r2SCAN+rVV10 predicts that a single Si adatom on TiN(111) with 1 ML of F occupying the sites of the next N layer (remark: the adatom is metastable, as it's lower once it enters or rearranges the surface; functionals disagree on its spin; an idealized termination) has a minimum adatom–F distance in the ground-state adsorption geometry of 1.73 angstrom, a height h at the preferred adsorption site, above the top atom of the clean surface of 1.01 angstrom, a net Bader charge at the lowest-energy adsorption site of 0.21 e and an absolute Hirshfeld spin moment of the adatom at its most stable site of 0.00 μB.
r2SCAN+rVV10 gives an isolated V atom on F–Si(111) with one F bonded to every outermost Si atom (remark: an idealized termination) a minimum adatom–F distance in the ground-state adsorption geometry of 2.11 angstrom, a height h at the preferred adsorption site, above the top atom of the clean surface of 0.16 angstrom and an absolute Hirshfeld spin moment of the adatom at its most stable site of 3.30 μB.